DFT results

crystal; symmetry; functional; principal EFG component V_zz at the Ba site [×10²¹ V/m²]; Ba quadrupolar asymmetry parameter η_Q; Ba quadrupolar coupling magnitude [MHz]; highest-frequency Ba NQR line [MHz]
Ba2Mg12Al5; R-3m; DFT (r2SCAN); -0.27; 0.00; 1.52; 0.760